Computed values

Within PBEsol, tin incorporated on the indium sublattice (6-fold site) in In3S4 (space group I41/amd, No. 141) (on 1 of 12 sublattice sites) is found to have a substitution energy E_sub of 0.2 eV.
Within r²SCAN, Ru substituting for Pt (site 1 of 3) in La2Pt4CuSi3 (space group C222) (1 in 12) is found to have a substitution energy E_sub of 0.3 eV.
Ti substituting for V in VNi2Si3 (space group P-4m2) (1 in 4) was studied in r2SCAN+SOC (remark: doubtful: it includes the strain energy of another functional's geometry), where its substitution energy E_sub equals -1.1 eV.
Ga substituting for As in Ti2As (space group Pnma) (1 in 8) was studied in PET-MAD-S 1.6 (machine-learned potential), where its substitution energy E_sub equals 1.7 eV.
Fe substituting for Ru in TaRuRhNi (space group Pmmm) (1 in 8) was studied in MACE-MPA-0 (machine-learned potential), where its substitution energy E_sub equals 0.2 eV.
Strontium incorporated on the lanthanum sublattice in AsGeLa2Ni2 (space group P-6m2, No. 187) (on 1 of 8 sublattice sites) was studied in vdW-DF3-opt1 (remark: doubtful: it includes the strain energy of another functional's geometry), where its substitution energy E_sub equals 0.8 eV.
Within SevenNet-l3i5 (machine-learned potential), magnesium incorporated on the zinc sublattice in Cu2GeTe4Zn (space group I-42m, No. 121) (on 1 of 4 sublattice sites) is found to have a substitution energy E_sub of -0.7 eV.
Ca substituting for Cd in zinc-blende CdS (space group F-43m) (1 in 16) was studied in HSE06, where its substitution energy E_sub equals -2.4 eV.
Sulfur incorporated on the antimony sublattice in a sheet of OSbSe (on 1 of 10 sublattice sites) was studied in MACE-MPA-0 (machine-learned potential), where its substitution energy E_sub equals 1.6 eV.
Within PBEsol, zirconium incorporated on the yttrium sublattice in Co2Ga2Y (space group Cmme, No. 67) (on 1 of 6 sublattice sites) is found to have a substitution energy E_sub of 0.6 eV.
Chlorine incorporated on the carbon sublattice (site 4 of 4) in ordered Ta1.75Nb0.25C (space group P3m1, No. 156) (on 1 of 16 sublattice sites) was studied in LDA (remark: doubtful: it includes the strain energy of another functional's geometry), where its substitution energy E_sub equals 3.7 eV.
Within HSE06+D3(BJ), sulfur incorporated on the bromine sublattice in Br2IZr (space group Cmcm, No. 63) (on 1 of 16 sublattice sites) is found to have a substitution energy E_sub of -0.1 eV.
Tin incorporated on the arsenic sublattice (site 2 of 2) in ordered InAs0.75Sb0.25 (space group P-4m2, No. 115) (on 1 of 12 sublattice sites) was studied in PBEsol, where its substitution energy E_sub equals 1.1 eV.
Within LDA, cadmium incorporated on the gallium sublattice (site 3 of 3) in ordered Ga0.375Al0.625P0.625As0.375 (space group Cm, No. 8) (on 1 of 6 sublattice sites) is found to have a substitution energy E_sub of 1.4 eV.
Cadmium incorporated on the platinum sublattice in NbPt2 (space group Immm, No. 71) (on 1 of 18 sublattice sites) was studied in optPBE-vdW (remark: doubtful: it includes the strain energy of another functional's geometry), where its substitution energy E_sub equals 1.3 eV.
Co substituting for Si in FeSi-type RuSi (space group P213) (1 in 16) was studied in PET-OMat-S+D3(BJ) (machine-learned potential), where its substitution energy E_sub equals 2.5 eV.